Computed values

Crystal, Case, Functional, Remark, ⁶⁹Ga isotropic hyperfine coupling [MHz], Dipolar hyperfine coupling T(⁶⁹Ga) (A∥ = A_iso + 2T) [MHz]
GaN, "Li_Ga–S_N center, charge 0, spin 1/2, about Cs symmetry, nucleus: Ga with 4 N at 1.93 to 1.94 Å, 1.94 Å from the atom with the most spin, mean of 2 alike", PBEsol on HSE06 geometries, the isotropic part lacks core polarization, -71.6, 1.92